Calculated properties

formula  space group  theory  result
Y$_{3}$Ag$_{2}$Zn$_{9}$  Immm  r²SCAN+rVV10  density 7.18 g/cm³; energy above competing phases 7 meV/atom; cohesive energy 2.82 eV/atom; states at Fermi level 0.42 per eV per atom
erbium oxyselenide  P-3m1  DFT (PBEsol)  energy to lift an f electron into the empty bands, in the Hubbard-I limit 6.4 eV
Ca$_{4}$B$_{6}$O$_{13}$  I-43m  hybrid DFT (HSE06)  computed least direct gap 6.83 eV; density 2.93 g/cm³; energy above competing phases 92 meV/atom
TiV$_{7}$  R-3m  DFT (r2SCAN)  shear modulus 38 GPa; Young's modulus 103 GPa